DFT results

Calculations on the gas-phase dissociation Ti(CF3)Cl3 → TiCl3 + CF3 with PBE0-D3(BJ)//ωB97X-D3(BJ) (remark: not checked against measurements) yield a bond dissociation energy (BDE) at 0 K of 1.85 eV.

With scalar-relativistic r2SCAN, we obtain for an isolated neutral Ne–Ba atom pair (Ba → Ne (at rest), vs. E_lab, classical scattering on the repulsive part of V(r), lowest state found) (remark: not checked against measurements) a nuclear stopping cross section per target atom at a projectile energy of 781 eV of 624 eV Å², a nuclear stopping cross section per target atom at a projectile energy of 2342 eV of 1120 eV Å² and a nuclear stopping cross section per target atom at a projectile energy of 7805 eV of 1870 eV Å².

With PBEsol on r2SCAN geometries, we obtain for an added Rh atom in a-Ru50Ti50 (relaxed from the largest voids, site-averaged) (remark: the same calculation in r2SCAN missed its lab check; a learned potential made the glass; single hops understate the barrier to diffusion) a min E_m (single hop) of 1.32 eV.

With rev-vdW-DF2, we obtain for Mo(CH3NCH2)(N(CH3)2)3 adsorbed on Si-terminated Mo3Si(110) a nearest-neighbor distance from adsorbate Mo to surface Mo of 2.49 Å, a shortest interfacial Mo–Si bond, adsorbate Mo to surface Si of 2.72 Å, a shortest interfacial C–Mo bond, adsorbate C to surface Mo of 2.34 Å, a shortest interfacial N–Si bond, adsorbate N to surface Si of 1.76 Å, a Mo-C bond length of the adsorbed species of 2.51 Å and a longest C-N bond length in the adsorbate of 1.48 Å.

With rev-vdW-DF2, we obtain for CF3C(O)CC(O)CFO adsorbed on Cu(111) a shortest interfacial O–Cu bond, adsorbate O to surface Cu of 2.03 Å, a shortest interfacial C–Cu bond, adsorbate C to surface Cu of 2.06 Å, a longest O-C bond length in the adsorbate of 1.32 Å, a longest C-F bond length in the adsorbate of 1.36 Å and a d_max(C-C) within the adsorbate of 1.55 Å.

With r2SCAN+rVV10//rev-vdW-DF2, we obtain for the dissociation step *RuCl(CO) → *RuCl + *CO on the (0001) facet of Ru (remark: the same calculation in rev-vdW-DF2 missed its lab check) an E_a from the adsorbed reactant of 0.46 eV.

Calculations on an O atom (bonded to 3 Ga; 1.81 Å from the defect) at interstitial H (charge +1; as a hydroxyl; nearest metals Ga at 2.4 Å, Zn at 2.5 Å, Ga at 2.7 Å, Ga at 2.8 Å and Zn at 2.8 Å) in amorphous Ga-Zn-O with Ga:Zn = 2:1 with HSE06 on r2SCAN geometries (remark: such values missed their lab check; a learned potential made the glass) yield a NQCC C_Q for ¹⁷O of 4.11 MHz.

With PBE0-D3(BJ) on r2SCAN+rVV10 geometries, we obtain for one CO2 molecule in methylated silica glass (SiCOH) with equal numbers of methyl groups and Si atoms (simulation cell Si22C22O33H66) (remark: not checked against measurements; the glass is a bond-switching model; in some cells a lower path may be missing, or one of the path's saddles is unconfirmed, so the barrier may be too low, or the gas only turns or shifts at the saddle) a median of E_TS − E_gas for permeation over 5 cells (TS: highest point of the easiest path through the glass, gas: free-gas reference state) of 0.10 eV and an energy barrier for diffusion along the easiest path through the glass (highest point minus lowest-energy site, median of 5 supercells) of 0.44 eV.